CH3GeNO (Pnma) (at 2 GPa) was studied in rVV10, where its conduction-band effective mass equals 0.88 mₑ.
Within DFT (r2SCAN), In2AgSb (Amm2) is found to have a mean carrier speed at the Fermi energy of 6.176 10⁵ m/s.
chloranil (C6Cl4O2) was studied in HLE16 (remark: doubtful), where its conduction-band effective mass equals 4.63 mₑ.
Within hybrid DFT (HSE06), GaAl3BP5 (R3m) (with the lattice vectors of GaAl3BAs5) is found to have a calculated bandgap energy of 1.53 eV.
Ti3Pd2PtIn3 (P-62m) (uniaxial strain ε = +2.4% along [0001]) was studied in hybrid DFT (HSE06), where its calculated bandgap energy equals 0.00 eV.
Within DFT (r2SCAN), MgTl2Se4 (P-42m) is found to have a hole effective mass m_h* harmonically averaged over directions of 0.248 mₑ.
Within DFT (PBEsol), Mg2CdCo4O7 (R3m) is found to have a ΔH_f of -1.27 eV per atom.
NICl6 (P-42_1m) was studied in HSE06+D3, where its calculated bandgap energy equals 2.72 eV.
Within MS-B86bl, Ba2AuN (R-3m) is found to have a conduction-band effective mass of 0.26 mₑ.
Ca2RuIrO6 (C2/m) was studied in WC (remark: doubtful: it includes the strain energy of another functional's geometry), where its ΔH_f equals -1.82 eV per atom.
calcium zirconium selenide (Pnma) was studied in DFT (r2SCAN), where its hole effective mass m_h* harmonically averaged over directions equals 0.583 mₑ.
CdZn3O4 (P-4m2) (-0.75% biaxial strain in the (001) plane) was studied in DFT (r2SCAN), where its volume equals 12.8 Å^3/atom.
Within MACE-MPA-0 (machine-learned potential), LaSmBiO2 (P4/mmm) is found to have a ΔH_f of -2.76 eV per atom.
AgInSn (R3m) was studied in RPA@r²SCAN, where its ΔH_f equals 0.09 eV per atom.
Mg2ZnHgTe4 (Pmm2) was studied in hybrid DFT (HSE06), where its volume equals 32.9 Å^3/atom.
Within DFT (r2SCAN), W2RuPt2Si4 (P3m1) is found to have a ΔH_f of -0.16 eV per atom.